Computed values

BiFI2O2Pb2 (space group P4/nmm) by r2SCAN+rVV10 -> atomic volume 24 Å3/atom
AlGeS (space group R-3m) by DD-r2SCANH with spin-orbit coupling -> computed E_gap 1.1 eV
O20Rh3Sb3Sn4 (space group Cmm2) by LDA -> net spin moment 0.0 μB/atom
Na3Pt (space group P63/mmc) by r2SCAN+rVV10 -> computed E_gap 0.0 eV
AsCaLaTe (space group P4/mmm) by r2SCAN+rVV10 -> net spin moment 0.0 μB/atom
P4Sc3Zr (space group C2/m) by r2SCAN -> calculated density 3.90 g cm⁻³, energy relative to competing phases -2 meV/atom, E_coh per atom 5.59 eV per atom, electronic DOS g(E_F) 0.21 per eV per atom
Pd23Rh4Y9 (space group P4/mmm) by r2SCAN -> formation energy per atom -0.8 eV per atom
N13Nb14Pt2 (space group P3m1) by r2SCAN -> G 158 GPa, E-modulus 404 GPa
RuSeTe (space group Pbca) by r2SCAN -> formation energy per atom -0.4 eV per atom
BiRhTeO6 (space group P-31c), ion: O, by: vacancy, directions: 1 by r2SCAN (on a learned potential's structures, which DFT didn't relax again where its forces were small, with any size correction from that potential's own relaxations) -> activation energy for oxygen migration by the vacancy mechanism along the most favourable path 1.60 eV
CdMo6S8 (space group R-3) by r2SCAN -> atomic volume 18 Å3/atom
Ba8Hf6O21 (space group C2) by r2SCAN -> calculated density 7.80 g cm⁻³, E_coh per atom 6.70 eV per atom
AuScHf2N2 (space group P63/mmc), neutral N vacancy by LDA -> total magnetic moment change ΔM upon vacancy formation 0.00 μB
CsNi2Te3 (space group R-3m), compare: mixture by PBEsol -> volume calculated with the PBEsol functional 29.37 Å3/atom, formation energy calculated with the PBEsol functional -0.394 eV per atom
AlReSi (space group I4mm) by r2SCAN -> net spin moment 0.0 μB/atom
Ba5F2O11Sc2Sn2 (space group I4/mmm) by r2SCAN -> calculated density 6.14 g cm⁻³, energy relative to competing phases -6 meV/atom, E_coh per atom 5.75 eV per atom
ordered Sr0.2Ca0.8O (space group I4/m) by r2SCAN -> incompressibility 111 GPa
Li3AuO (space group Pm-3m) by HSE06 -> computed smallest valence-to-conduction band separation at the same k-point 1.03 eV
Ta5W17GeSb (space group P4mm) by r2SCAN -> calculated density 17.82 g cm⁻³, energy relative to competing phases 177 meV/atom, E_coh per atom 7.50 eV per atom, electronic DOS g(E_F) 0.61 per eV per atom
Li3BaCaPN4 (space group P21) by an optimally tuned hybrid (PBE-based) -> optimally tuned α_SR 21.8 %, spread of the WF selected for tuning 3.35 Å²
Fe2Si (space group P-3m1) by r2SCAN -> formation energy per atom -0.2 eV per atom [expt.: Fe2Si (phase not stated): formation enthalpy -77.9 kJ/mol, or -0.269 eV/atom]
ordered Sn0.125Si0.875 (space group P-43m) by r2SCAN -> incompressibility 87 GPa
TiIr2Zn (space group Fm-3m) by r2SCAN -> net spin moment 0.0 μB/atom
Ge7HgO48V16 (space group P-1) by r2SCAN+U (remark: the magnetic order is undecided) -> largest atomic magnetic moment 0.81 μB, magnetization 0.22 T, magnetic energy difference ΔE = E_other − E_FM (lowest-energy other order) 0.0 meV per magnetic atom
B16Mg7Tm (space group P6/mmm) by r2SCAN -> atomic volume 10 Å3/atom
Sc4N3 (space group R-3m), interstitial He by r2SCAN (remark: in a cell of 21 atoms) -> binding energy E_b of one inserted He atom -1.92 eV, ΔV on adding one He atom 4.4 Å3
Bi2Te3 (space group P-3m1) by HSE06 -> computed E_gap 1.1 eV [expt.: Bi2Te3 (tetradymite-type, R-3m): band gap 0.13 eV (300 K)]
W3CrNi4B4 (space group Pmn21) by r2SCAN -> incompressibility 301 GPa
PdY2 (space group I4/mcm) by r2SCAN -> formation energy per atom -0.6 eV per atom
CMn2 (space group I4/m) by r2SCAN, with faces that a learned potential relaxed and DFT didn't -> energy of formation of a 5 nm nanocrystal based on surface slabs optimised with an ML potential instead of DFT 0.261 eV per atom
BaCo2Si2 (space group I4/mmm) by r2SCAN -> surface energy weighted by Wulff facet area fractions 1.28 J m⁻², relative area of the most exposed facet family in the Wulff construction 32 %, flatness of the crystal's equilibrium form 1.54, equilibrium crystal shape (ECS) elongation 1, Wadell sphericity of the Wulff polyhedron 0.93, E_form (5 nm NP) -0.216 eV per atom
Ho2ScRu2Si3 (space group Cmcm) by PBEsol -> calculated density 7.69 g cm⁻³, energy relative to competing phases 17 meV/atom, electronic DOS g(E_F) 0.45 per eV per atom